Computed values

Ti2PtPdSi2 (Pmn21), (100) surface, 3.8 Å film by r2SCAN meta-GGA => E_vac − E_CBM 4.47 eV
PbSi₅GeC₅ (Cm) by PET-MAD-S 1.6 (machine-learned potential) => atomic volume 13.1 A^3/atom